{"compound": "CeHo3S6", "space_group": "No. 11", "method": "DFT (r2SCAN)", "electron DOS mass m_de [mₑ]": 0.55, "effective conduction band density of states (300 K) [cm^-3]": 1e+19, "energy separation to the next conduction band of the same spin [eV]": 0.31, "energy of the opposite-spin conduction band minimum above the CBM [eV]": 0.13, "m_h* (DOS) [mₑ]": 21, "effective density of states for holes at T = 300 K [cm^-3]": 2.4e+21}
{"compound": "CsBrCl", "space_group": "I4/mmm", "method": "r2SCAN+SOC", "valence-band spin splitting [meV]": 0.00, "α (VB spin splitting) [eV Å]": 0.00, "spin splitting of the conduction band [meV]": 0.00, "conduction-band spin-splitting constant α [eV Å]": 0.00}
{"compound": "Sc3HfZr", "space_group": "No. 12", "method": "DFT (r2SCAN)", "real part ε_1 of the complex permittivity for 633 nm light": -0.89, "dielectric loss factor ε″ at 633 nm wavelength": 21}
{"compound": "Sc2Co5GaSi2", "space_group": "No. 127", "method": "DFT (r2SCAN)", "average Bader volume of Sc [Å^3]": 10.2, "average Bader volume of Co [Å^3]": 14.5, "average Bader volume of Ga [Å^3]": 14.5, "average Bader volume of Si [Å^3]": 12.1}